1. AlS2ScSe in P2/m: PET-OMat-S (machine-learned potential) shear modulus (Hill average) 31.16 GPa, Young's modulus (Hill average) 78.49 GPa
2. C2MoTiV in R3m: PET-OMAD-S (machine-learned potential) shear modulus (Hill average) 102.6 GPa, Young's modulus (Hill average) 267.8 GPa, elastic constant C11 424.6 GPa, elastic constant C12 113.8 GPa, elastic constant C13 147.2 GPa, elastic constant C33 392.3 GPa
3. O4RuW in P-42_1m: PET-OMat-S (machine-learned potential) shear modulus (Hill average) 101.8 GPa, Young's modulus (Hill average) 266.9 GPa, elastic constant C11 325.2 GPa, elastic constant C12 225.8 GPa, elastic constant C13 167.3 GPa, elastic constant C33 342.5 GPa
4. Cd5S3Se2 in I-4m2: LDA shear modulus (Hill average) 17.48 GPa, Young's modulus (Hill average) 47.87 GPa, elastic constant C11 90.63 GPa, elastic constant C12 38.65 GPa, elastic constant C13 54.20 GPa